Computed values

crystal	space group	functional	elastic modulus c11 [GPa]	elastic modulus c12 [GPa]	elastic modulus c13 [GPa]	elastic modulus c33 [GPa]	elastic modulus c44 [GPa]	elastic modulus c66 [GPa]
tetragonal BaNi2S3	P4_12_12	r2SCAN	76.0	62.6	36.3	104	12.1	6.3